First-principles data

* Ba2BiTaO6 (C2/m), Bi and Ta on each other's sites, charge: 0: r2SCAN energy to exchange two nearby atoms 0.82 eV
* reidite (zirconium orthosilicate), point defect Va_Zr⁰, Zr-rich regime: r2SCAN formation energy 17.34 eV
* CsKMo3O10 (P-1), (011) surface, ending in O over O and CsO, from the bulk band edges: r2SCAN electron affinity 3.54 eV
* (001) WTi surface (Pmmn), terminated by 2 Ti, with WTi beneath: r2SCAN outer atoms move out from slab middle (Ti) -0.12 Å
* rock-salt LaS (Fm-3m), (110) surface, ending in half a plane of LaS over LaS: r²SCAN+rVV10 tensile surface stress averaged over directions 0.8 N/m
* La5NiGa2 (Pbam), (110) surface, ending in LaGa over La and, on the other side, ending in La over La and 2 Ni: r2SCAN mean surface energy 0.87 J/m², mean tensile surface stress averaged over directions 0.2 N/m
* CaF2 (Fm-3m), Y on Ca's site next to a vacancy of Ca: r2SCAN (remark: the host may rearrange around Y_Ca–v_Ca(+1)) transition level above valence band (+1/0) 0.15 eV
* (001) BaGe2P2 surface (P4_2mc), Ba-terminated, with 2 Ge beneath, from the bulk band edges: r2SCAN electron affinity 2.03 eV